[r²SCAN] B6 Hf2 Sc1 in P6/mmm, No. 191: resistivity from phonons at 300 K (in the basal plane) = 5.711 μΩ cm, resistivity from phonons at 300 K (along c) = 6.857 μΩ cm, electron-phonon coupling constant λ = 0.204, electrons' mean free path at 300 K = 24.93 nm